First-principles data

Crystal  Symmetry  System  Method  Density of states within about 0.4 eV of the Fermi energy [states/eV per atom]
Ni3InSnSe2  R-3m  phosphorus at the selenium position, 1 out of 8  LDA  0.524